Relaxed structures from a DFT study of W on Si's site at the perfect screw dislocation in Si (Fd-3m)

They can include metastable forms and reference structures, such as a clean host or a free molecule. Learned potentials proposed many of the starting structures, and made any amorphous part.

The defect in the dipole's cell (Si575W, net moment 2 μB), relaxed in r2SCAN:
576
Lattice="20.3435 -18.8596 1.9249 19.8426 18.8596 -1.9245 0 0 15.3992" pbc="T T T"
Si 28.888 9.814 -0.956
Si 13.286 8.966 -0.688
Si 26.654 9.073 -0.733
Si 13.28 6.611 -0.624
Si 15.505 9.773 -0.55
Si 24.412 13.008 -0.574
Si 17.763 5.877 -0.459
Si 24.437 5.927 -0.53
Si 19.973 9.04 -0.491
Si 22.194 9.845 -0.534
Si 15.504 12.13 -0.518
Si 22.188 12.203 -0.483
Si 19.981 6.684 -0.449
Si 17.722 12.933 -0.443
Si 17.791 3.523 -0.319
Si 17.701 15.288 -0.312
Si 19.912 16.104 -0.291
Si 13.57 -0.452 0.049
Si 15.734 0.366 -0.028
Si 39.063 0.387 0.008
Si 19.851 18.456 -0.045
Si 5.597 0.441 0.08
Si 28.786 0.536 0.287
Si 24.652 -3.491 0.397
Si 13.503 -2.811 0.359
Si 5.487 2.785 0.358
Si 34.522 3.467 0.389
Si 26.872 -2.688 0.541
Si 32.304 2.646 0.511
Si 11.319 -3.702 0.643
Si 7.719 3.509 0.608
Si 11.306 -6.021 0.718
Si 7.712 5.884 0.704
Si 29.145 -6.67 0.84
Si 30.014 6.669 0.846
Si 30.018 9.028 0.921
Si 9.054 -6.687 1.043
Si 9.928 9.017 0.973
Si 9.927 6.653 1.051
Si 31.36 -5.901 1.187
Si 27.75 3.685 1.246
Si 27.762 6.004 1.172
Si 12.163 9.761 1.193
Si 25.545 9.848 1.24
Si 31.352 -3.526 1.282
Si 14.409 5.846 1.348
Si 25.545 12.212 1.301
Si 6.763 -2.665 1.378
Si 12.204 2.679 1.35
Si 16.632 6.646 1.441
Si 23.323 6.708 1.406
Si 16.626 9.002 1.391
Si 23.317 9.065 1.374
Si 18.847 9.807 1.433
Si 14.381 12.913 1.395
Si 4.545 -3.488 1.5
Si 33.584 -2.803 1.531
Si 25.565 2.795 1.53
Si 14.425 3.488 1.493
Si 21.104 5.904 1.483
Si 18.838 12.162 1.476
Si 21.056 12.968 1.465
Si 10.286 -0.549 1.602
Si 18.915 2.736 1.639
Si 21.127 3.548 1.617
Si 21.028 15.321 1.605
Si 33.474 -0.459 1.809
Si 25.5 0.437 1.841
Si 23.335 -0.379 1.918
Si 2.199 0.412 1.906
Si 12.404 0.354 1.883
Si 18.988 0.386 1.905
Si 35.699 0.359 1.909
Si 16.781 -0.429 1.955
Si 6.676 -0.34 2.027
Si 19.158 -16.12 2.18
Si 21.373 -15.31 2.205
Si 21.279 -3.538 2.21
Si 16.831 -2.781 2.186
Si 21.356 -12.952 2.344
Si 19.088 -6.683 2.337
Si 14.619 -3.588 2.29
Si 23.49 -2.721 2.257
Si 35.655 2.702 2.264
Si 4.363 3.574 2.285
Si 16.875 -12.223 2.376
Si 23.573 -12.147 2.409
Si 16.838 -9.866 2.44
Si 19.047 -9.041 2.446
Si 14.63 -5.943 2.42
Si 21.31 -5.892 2.352
Si 14.653 -13.029 2.465
Si 23.602 -9.79 2.465
Si 25.795 -6.624 2.517
Si 10.154 -2.773 2.51
Si 12.409 -9.091 2.624
Si 25.814 -8.98 2.595
Si 12.415 -6.742 2.63
Si 28.043 -3.493 2.586
Si 31.151 3.479 2.556
Si 28.032 -5.861 2.705
Si 8.814 2.868 2.655
Si 31.148 5.845 2.696
Si 28.803 0.56 2.809
Si 8.711 0.562 2.93
Si 28.89 9.828 2.901
Si 7.934 -5.868 3.035
Si 11.06 5.85 3.045
Si 32.51 -6.748 3.11
Si 28.904 2.866 3.086
Si 26.66 9.073 3.145
Si 7.946 -3.499 3.153
Si 30.25 -2.77 3.229
Si 11.062 3.484 3.183
Si 13.284 6.636 3.232
Si 26.661 6.716 3.158
Si 13.279 8.999 3.168
Si 24.438 5.932 3.329
Si 15.505 9.781 3.3
Si 22.191 9.838 3.313
Si 15.498 12.137 3.332
Si 24.409 12.996 3.264
Si 34.713 -3.591 3.449
Si 17.757 5.869 3.388
Si 19.976 6.677 3.397
Si 19.97 9.033 3.356
Si 22.187 12.195 3.363
Si 17.717 12.941 3.409
Si 3.395 -2.72 3.482
Si 15.564 2.699 3.475
Si 17.78 3.513 3.526
Si 24.455 3.578 3.455
Si 17.693 15.297 3.541
Si 36.925 -2.786 3.552
Si 22.244 2.769 3.563
Si 19.905 16.107 3.564
Si 26.768 -0.34 3.713
Si 3.243 -0.381 3.821
Si 36.875 -0.432 3.783
Si 15.605 0.358 3.829
Si 22.291 0.419 3.832
Si 39.082 0.384 3.834
Si 19.832 18.457 3.829
Si 13.38 -0.459 3.931
Si 20.101 -0.4 3.859
Si 5.407 0.436 3.899
Si 32.499 0.356 3.857
Si 22.498 -16.098 4.103
Si 18.03 -15.345 4.138
Si 17.949 -3.561 4.128
Si 20.163 -2.752 4.105
Si 30.38 -0.548 4.138
Si 24.637 -3.486 4.244
Si 13.489 -2.803 4.208
Si 5.474 2.794 4.21
Si 18.005 -12.989 4.277
Si 24.691 -12.931 4.336
Si 20.224 -12.181 4.269
Si 20.227 -9.826 4.33
Si 15.753 -6.726 4.333
Si 22.441 -6.657 4.3
Si 17.97 -5.914 4.26
Si 34.518 3.487 4.251
Si 13.534 -12.244 4.436
Si 15.733 -9.084 4.38
Si 22.448 -9.015 4.354
Si 24.663 -5.849 4.397
Si 26.857 -2.665 4.362
Si 32.297 2.68 4.39
Si 26.914 -12.15 4.509
Si 13.521 -9.891 4.509
Si 26.929 -9.795 4.531
Si 11.258 -3.526 4.458
Si 7.659 3.685 4.495
Si 11.264 -5.901 4.555
Si 7.672 6.004 4.571
Si 29.151 -6.684 4.696
Si 30.016 6.651 4.688
Si 29.153 -9.042 4.774
Si 9.938 9.026 4.828
Si 30.012 9.014 4.768
Si 9.049 -6.668 4.902
Si 9.925 6.667 4.897
Si 31.402 -6.021 5.021
Si 27.802 5.884 5.035
Si 31.414 -3.702 5.096
Si 27.81 3.509 5.132
Si 12.164 9.778 5.073
Si 25.529 9.872 5.088
Si 6.773 -2.698 5.198
Si 12.214 2.649 5.228
Si 14.409 5.834 5.194
Si 16.627 9 5.239
Si 23.311 9.067 5.225
Si 25.53 12.225 5.155
Si 4.552 -3.507 5.336
Si 14.433 3.471 5.346
Si 21.096 5.908 5.332
Si 16.632 6.641 5.29
Si 23.314 6.71 5.257
Si 18.849 9.805 5.281
Si 18.843 12.162 5.322
Si 14.383 12.914 5.254
Si 21.063 12.971 5.312
Si 33.598 -2.812 5.38
Si 25.578 2.787 5.381
Si 21.039 15.327 5.449
Si 8.691 0.531 5.451
Si 18.906 2.738 5.485
Si 21.117 3.553 5.463
Si 33.664 -0.453 5.69
Si 6.573 -0.374 5.731
Si 18.968 0.386 5.731
Si 25.689 0.442 5.659
Si 16.777 -0.43 5.758
Si 23.463 -0.373 5.76
Si 2.197 0.412 5.804
Si 35.829 0.361 5.767
Si 12.301 0.324 5.877
Si 19.166 -16.125 6.024
Si 21.378 -15.316 6.046
Si 16.822 -2.78 6.028
Si 14.613 -3.593 6.135
Si 21.289 -3.529 6.063
Si 23.506 -2.715 6.115
Si 35.675 2.701 6.105
Si 4.358 3.574 6.14
Si 21.354 -12.96 6.179
Si 16.881 -12.212 6.226
Si 19.099 -9.049 6.245
Si 19.094 -6.693 6.19
Si 21.314 -5.885 6.201
Si 14.659 -13.016 6.324
Si 23.573 -12.154 6.257
Si 16.876 -9.855 6.279
Si 23.569 -9.797 6.292
Si 14.63 -5.948 6.261
Si 25.796 -9.015 6.425
Si 12.406 -6.732 6.432
Si 25.788 -6.653 6.359
Si 28.009 -3.5 6.407
Si 8.823 2.754 6.361
Si 31.123 3.481 6.435
Si 12.396 -9.09 6.45
Si 28.013 -5.867 6.547
Si 10.163 -2.883 6.504
Si 31.133 5.85 6.554
Si 30.36 -0.579 6.658
Si 28.884 9.814 6.745
Si 10.267 -0.578 6.78
Si 7.917 -5.863 6.894
Si 30.257 -2.885 6.935
Si 11.044 5.846 6.887
Si 32.504 -6.727 7.009
Si 7.916 -3.498 7.033
Si 11.031 3.478 7.005
Si 26.651 6.725 6.96
Si 13.288 8.966 7.013
Si 26.651 9.073 6.968
Si 28.915 2.756 7.078
Si 13.281 6.611 7.076
Si 15.506 9.773 7.15
Si 24.412 13.008 7.126
Si 17.763 5.878 7.24
Si 24.436 5.927 7.17
Si 19.973 9.04 7.208
Si 22.194 9.845 7.166
Si 15.504 12.13 7.182
Si 22.188 12.203 7.216
Si 34.709 -3.592 7.305
Si 3.416 -2.725 7.322
Si 15.58 2.71 7.333
Si 24.449 3.572 7.299
Si 19.981 6.684 7.251
Si 17.722 12.933 7.256
Si 36.919 -2.784 7.413
Si 22.237 2.767 7.403
Si 17.791 3.524 7.38
Si 17.701 15.287 7.387
Si 19.912 16.103 7.408
Si 32.394 0.322 7.561
Si 22.287 0.414 7.635
Si 13.57 -0.451 7.748
Si 3.374 -0.383 7.674
Si 20.081 -0.402 7.684
Si 26.665 -0.371 7.706
Si 36.873 -0.434 7.682
Si 15.732 0.369 7.67
Si 39.062 0.385 7.708
Si 19.851 18.454 7.653
Si 5.597 0.44 7.778
Si 20.154 -2.752 7.95
Si 22.49 -16.094 7.959
Si 18.042 -15.339 7.983
Si 17.942 -3.562 7.972
Si 28.784 0.532 7.987
Si 18.014 -12.985 8.123
Si 20.232 -12.181 8.111
Si 22.438 -6.663 8.149
Si 17.964 -5.92 8.104
Si 24.645 -3.504 8.097
Si 13.502 -2.811 8.059
Si 5.488 2.784 8.056
Si 34.525 3.469 8.088
Si 24.689 -12.929 8.195
Si 20.226 -9.826 8.157
Si 15.749 -9.082 8.218
Si 22.446 -9.019 8.2
Si 15.745 -6.725 8.183
Si 24.661 -5.863 8.243
Si 26.866 -2.695 8.24
Si 32.306 2.647 8.21
Si 13.523 -12.231 8.288
Si 13.521 -9.866 8.35
Si 11.317 -3.701 8.343
Si 7.719 3.508 8.307
Si 26.905 -12.129 8.405
Si 26.911 -9.778 8.399
Si 11.305 -6.02 8.418
Si 7.712 5.883 8.403
Si 29.145 -6.67 8.54
Si 30.013 6.669 8.546
Si 29.147 -9.034 8.62
Si 30.016 9.028 8.62
Si 9.053 -6.686 8.743
Si 9.929 9.016 8.671
Si 9.927 6.653 8.75
Si 31.36 -5.901 8.887
Si 27.75 3.685 8.946
Si 27.761 6.004 8.871
Si 12.164 9.761 8.893
Si 25.544 9.849 8.941
Si 31.352 -3.527 8.982
Si 14.41 5.846 9.048
Si 25.544 12.213 9.001
Si 6.763 -2.665 9.078
Si 12.204 2.679 9.05
Si 16.632 6.646 9.141
Si 23.323 6.708 9.106
Si 16.627 9.003 9.091
Si 23.317 9.065 9.074
Si 18.847 9.807 9.133
Si 14.381 12.912 9.094
Si 4.544 -3.488 9.2
Si 33.584 -2.803 9.231
Si 25.565 2.794 9.23
Si 14.425 3.489 9.193
Si 21.104 5.904 9.183
Si 18.838 12.162 9.176
Si 21.056 12.968 9.165
Si 10.285 -0.549 9.302
Si 18.915 2.737 9.338
Si 21.127 3.548 9.316
Si 21.028 15.321 9.305
Si 33.473 -0.459 9.509
Si 25.499 0.435 9.54
Si 23.335 -0.381 9.617
Si 2.201 0.405 9.599
Si 12.404 0.355 9.583
Si 18.988 0.388 9.604
Si 35.698 0.358 9.609
Si 16.78 -0.425 9.652
Si 6.676 -0.34 9.726
Si 19.159 -16.123 9.878
Si 21.37 -15.309 9.898
Si 21.278 -3.538 9.908
Si 16.828 -2.776 9.88
Si 21.348 -12.954 10.03
Si 19.088 -6.699 10.035
Si 21.306 -5.893 10.048
Si 14.618 -3.588 9.989
Si 23.489 -2.723 9.956
Si 35.655 2.702 9.963
Si 4.363 3.572 9.982
Si 16.88 -12.222 10.072
Si 23.566 -12.148 10.108
Si 16.873 -9.863 10.125
Si 23.567 -9.789 10.142
Si 19.095 -9.057 10.07
Si 14.63 -5.943 10.119
Si 14.657 -13.027 10.163
Si 25.791 -6.628 10.215
Si 10.153 -2.773 10.211
Si 12.407 -9.09 10.32
Si 25.788 -8.983 10.279
Si 12.415 -6.742 10.329
Si 28.04 -3.496 10.284
Si 31.152 3.479 10.255
Si 28.028 -5.863 10.404
Si 8.814 2.868 10.354
Si 31.149 5.845 10.394
Si 28.802 0.56 10.508
Si 8.71 0.562 10.63
Si 28.89 9.828 10.6
Si 7.934 -5.867 10.735
Si 11.06 5.85 10.744
Si 32.509 -6.748 10.81
Si 28.905 2.865 10.784
Si 26.661 9.073 10.845
Si 7.946 -3.498 10.854
Si 30.248 -2.772 10.928
Si 11.062 3.484 10.883
Si 13.284 6.636 10.932
Si 26.661 6.716 10.857
Si 13.279 8.998 10.868
Si 24.438 5.932 11.028
Si 15.505 9.781 11
Si 22.191 9.838 11.014
Si 15.498 12.137 11.032
Si 24.409 12.998 10.965
Si 34.712 -3.592 11.148
Si 17.757 5.87 11.088
Si 19.977 6.677 11.097
Si 19.97 9.033 11.056
Si 22.187 12.195 11.063
Si 17.717 12.941 11.108
Si 3.395 -2.72 11.182
Si 15.564 2.7 11.175
Si 17.78 3.513 11.226
Si 24.455 3.578 11.154
Si 17.693 15.297 11.241
Si 36.924 -2.787 11.251
Si 22.245 2.769 11.262
Si 19.905 16.107 11.263
Si 26.768 -0.341 11.412
Si 3.242 -0.38 11.52
Si 36.873 -0.435 11.482
Si 15.605 0.358 11.529
Si 22.291 0.419 11.531
Si 39.081 0.381 11.533
Si 19.832 18.458 11.529
Si 13.38 -0.458 11.63
Si 20.101 -0.399 11.558
Si 5.407 0.436 11.598
Si 32.497 0.354 11.556
Si 22.501 -16.109 11.788
Si 18.03 -15.348 11.836
Si 17.947 -3.555 11.818
Si 20.162 -2.75 11.803
Si 30.378 -0.55 11.836
Si 17.966 -5.905 11.943
Si 24.636 -3.486 11.943
Si 13.489 -2.803 11.908
Si 5.474 2.794 11.908
Si 34.517 3.484 11.95
Si 18.006 -12.991 11.974
Si 24.689 -12.933 12.034
Si 20.226 -12.185 11.963
Si 20.226 -9.827 11.988
Si 22.444 -9.015 12.049
Si 15.754 -6.726 12.031
Si 22.438 -6.656 11.998
Si 13.536 -12.244 12.133
Si 15.743 -9.084 12.06
Si 24.661 -5.849 12.095
Si 26.856 -2.666 12.062
Si 32.296 2.678 12.089
Si 26.912 -12.151 12.205
Si 13.528 -9.891 12.198
Si 26.918 -9.796 12.216
Si 11.258 -3.526 12.157
Si 7.658 3.685 12.194
Si 11.265 -5.901 12.254
Si 7.671 6.004 12.269
Si 29.148 -6.685 12.394
Si 30.018 6.651 12.387
Si 29.145 -9.043 12.467
Si 9.932 9.026 12.524
Si 30.016 9.014 12.464
Si 9.049 -6.668 12.601
Si 9.923 6.668 12.596
Si 31.4 -6.023 12.72
Si 27.803 5.884 12.734
Si 31.411 -3.704 12.794
Si 27.811 3.51 12.831
Si 12.161 9.778 12.771
Si 25.53 9.872 12.788
Si 6.773 -2.697 12.898
Si 12.214 2.649 12.928
Si 14.409 5.833 12.895
Si 16.627 9 12.939
Si 23.312 9.067 12.925
Si 25.531 12.225 12.854
Si 4.551 -3.505 13.037
Si 14.433 3.471 13.046
Si 21.096 5.907 13.032
Si 16.632 6.641 12.99
Si 23.314 6.71 12.957
Si 18.849 9.806 12.981
Si 18.843 12.163 13.022
Si 14.383 12.914 12.954
Si 21.063 12.971 13.012
Si 33.596 -2.816 13.079
Si 25.579 2.788 13.08
Si 21.039 15.328 13.15
Si 8.691 0.532 13.151
Si 18.907 2.737 13.184
Si 21.118 3.553 13.163
Si 33.66 -0.458 13.389
Si 6.572 -0.373 13.431
Si 18.968 0.386 13.43
Si 25.69 0.444 13.358
Si 16.778 -0.432 13.457
Si 23.464 -0.371 13.459
Si 2.196 0.413 13.505
Si 35.825 0.353 13.466
Si 12.301 0.324 13.576
Si 19.164 -16.129 13.722
Si 21.384 -15.34 13.731
Si 16.823 -2.781 13.725
Si 14.614 -3.593 13.834
Si 21.29 -3.527 13.762
Si 23.507 -2.712 13.814
Si 35.665 2.69 13.805
Si 4.359 3.573 13.839
Si 21.367 -12.989 13.856
Si 16.88 -12.216 13.921
Si 19.063 -9.017 13.87
Si 19.086 -6.664 13.877
Si 21.314 -5.882 13.898
Si 14.659 -13.017 14.022
Si 23.575 -12.159 13.957
Si 16.856 -9.861 13.975
Si 23.573 -9.803 13.978
Si 14.629 -5.948 13.96
Si 12.403 -9.09 14.144
Si 25.801 -9.017 14.118
Si 12.406 -6.733 14.131
Si 25.786 -6.653 14.058
Si 28.008 -3.501 14.107
Si 8.822 2.755 14.061
Si 31.124 3.482 14.134
Si 28.011 -5.868 14.246
Si 10.164 -2.883 14.204
Si 31.135 5.851 14.253
Si 30.358 -0.58 14.358
Si 10.267 -0.577 14.48
Si 7.917 -5.863 14.594
Si 30.256 -2.886 14.634
Si 11.043 5.846 14.587
Si 32.504 -6.727 14.708
Si 7.916 -3.498 14.732
Si 11.03 3.478 14.705
Si 26.652 6.725 14.659
Si 28.916 2.758 14.778
Si 34.709 -3.592 15.004
Si 3.415 -2.722 15.023
Si 15.581 2.708 15.033
Si 24.45 3.572 14.999
Si 36.919 -2.784 15.113
Si 22.237 2.767 15.103
Si 32.393 0.321 15.261
Si 22.287 0.414 15.334
Si 3.373 -0.378 15.378
Si 20.081 -0.403 15.384
Si 26.668 -0.366 15.406
Si 36.873 -0.434 15.382
Si 20.154 -2.754 15.65
Si 22.49 -16.093 15.66
Si 18.03 -15.356 15.682
Si 17.941 -3.562 15.671
Si 17.99 -13.004 15.824
Si 20.229 -12.264 15.79
Si 22.45 -6.636 15.848
Si 17.961 -5.917 15.803
Si 24.692 -12.931 15.895
W 20.227 -9.825 15.858
Si 15.745 -9.08 15.918
Si 22.525 -8.989 15.921
Si 15.744 -6.723 15.883
Si 24.673 -5.846 15.943
Si 13.525 -12.23 15.987
Si 13.519 -9.865 16.05
Si 26.907 -12.129 16.105
Si 26.911 -9.778 16.098
Si 29.147 -9.034 16.319
